Formula  Method  Remark  Insulator density [g/cc]  Electronic contribution to the insulator's dielectric constant
amorphous Nb0.6Ge0.4O2.3 on Si  r²SCAN  a learned potential made the glass; this method failed its lab check  3.719  3.417
amorphous Sr0.7Al0.3O1.15 on 4H-SiC  r²SCAN  a learned potential made the glass  4.021  3.022